Simulation summary

Within PBEsol, the band of the Si-O stretch of OH bonded to Si (mixed with the bend of OH bonded to Si; motion of the slab's own bonds; 5 modes per cell) at the reacting site before the step O-H* + Hf(NEt2)4 → O-Hf(NEt2)3* + HNEt2 on hydroxylated α-cristobalite SiO₂(101) (single silanols, 4.9 OH/nm²) (A_cell = 1.6 nm²) is found to have a mean bond length ⟨r⟩ of the stretching bonds of 1.641 Å.